We ran PBEsol at r2SCAN's lattice on O on Si's site in diamond cubic Si in Fd-3m (charge -1, C2v symmetry, local vibrational mode: the highest of 2, an asymmetric Si-O-Si stretch) and found that its harmonic wavenumber (64-site cell, one k-point) is 850 cm-1.
When the band of the N-H stretch of NH bonded to C and Ru (one mode per cell) at the reacting site after the step aniline → NHPh* + H* (aniline dissociates at a bond to H) on uncovered (0001) face of ruthenium (in-plane cell area of 1.0 nm²) is calculated with DFT-PBEsol (remark: such values missed their lab check in r2SCAN+rVV10; the product may have lower forms), the harmonic wavenumber is 3316 cm-1.
We ran DFT-PBEsol on the band of the skeletal bend at CH bonded to two C and Hf (the lower in wavenumber of 2 such; 2 modes per cell) at the reacting site after the step N-H* + HfCp(NMe2)3 → N-Hf(C5H5)(NMe2)2* + HNMe2 on β-phase Si₃N₄ (0001) surface with areal densities of 6.0 NH₂/nm² and 6.0 NH/nm² (in-plane cell area of 1.5 nm²) (remark: such values missed their lab check in r2SCAN+rVV10; the product may have lower forms) and found that its harmonic wavenumber (intensity-weighted mean) is 614 cm-1.
We ran DFT-PBEsol on the band of the Si-O stretch of OH bonded to Si (mixed with the motion of the slab's own bonds; the higher in wavenumber of 2 such; one mode per cell) at the reacting site before the step O-H* + SiCl4 → O-SiCl3* + HCl on amorphous SiO2 with 4.1 OH per nm² (1.5 nm² cell) (remark: such values missed their lab check in r2SCAN+rVV10; one small patch, and a learned potential made the glass) and found that its harmonic wavenumber is 944 cm-1.
When a gain peak (mostly the bend of OH bonded to two Hf and Mo; the lower in wavenumber of 2 such) in the infrared difference spectrum (after less before, reacting groups only, field normal to the surface, 20 cm-1 line width) of the step Mo(CO)6 → Mo(CO)5* + CO on HfO₂(1̄11) (monoclinic, hydroxylated, terminal OH 2.3/nm², bridging OH 2.3/nm²) (in-plane cell area of 1.3 nm²) is calculated with r2SCAN+rVV10 (remark: such values missed their lab check in r2SCAN+rVV10; the product may have lower forms), the harmonic wavenumber is 1129 cm-1.
We ran r2SCAN+rVV10 on the band of the antisymmetric Hf-Cl stretch of Cl bonded to Hf (one mode per cell) at the reacting site after the step O-H* + HfCl4 → O-HfCl3* + HCl on OH/H-terminated Ge(100)-(2×1) (one of each per dimer, all OH on the same side of the dimer row) (in-plane cell area of 1.3 nm²) (remark: the product may have lower forms) and found that its harmonic wavenumber is 331 cm-1 and its harmonic wavenumber with D in place of H is 330 cm-1.
We ran ωB97X-D3(BJ) on gaseous SeBr2 (name: selenium dibromide) and found that its harmonic wavenumber (mode 1 of 3 in ascending order) is 109 cm-1, its harmonic wavenumber (mode 2 of 3 in ascending order) is 326 cm-1 and its harmonic wavenumber (mode 3 of 3 in ascending order) is 326 cm-1.
We ran PBEsol at r2SCAN's lattice on a Sc-on-Ga substitution neighboring a H interstitial defect in wurtzite GaN in P6₃mc, hexagonal (charge +1, Cs symmetry, local vibrational mode: the 2nd highest of 5, a bend or wag of H across its bond to N) and found that its harmonic wavenumber is 969 cm-1.
We ran rev-vdW-DF2 on the band of the O-H stretch of hydrogen-bonded OH bonded to two Al (the 3rd highest in wavenumber of 3 such; one mode per cell) at the reacting site after the step O-H* + SiMe3Cl → O-SiMe3* + HCl on hydroxylated α-Al₂O₃(0001) (15.3 bridging OH/nm²) (in-plane cell area of 1.4 nm²) (remark: such values missed their lab check in r2SCAN+rVV10; the product may have lower forms) and found that its harmonic wavenumber is 3564 cm-1.
We ran RPBE at r2SCAN's lattice on interstitial H in HfZrO4 in Pc (polar orthorhombic phase, Hf and Zr in alternate (001) planes, charge +1, C1 symmetry, local vibrational mode: the 3rd highest of 3, a bend or wag of H across its bond to O) (remark: may lie within the host's longitudinal optical band) and found that its harmonic wavenumber is 811 cm-1.
We ran ωB97X-D3(BJ) on gaseous SrF2⁻ (doublet, anion of: strontium difluoride) and found that its harmonic wavenumber (mode 1 of 3 in ascending order) is 108 cm-1, its harmonic wavenumber (mode 2 of 3 in ascending order) is 404 cm-1 and its harmonic wavenumber (mode 3 of 3 in ascending order) is 406 cm-1.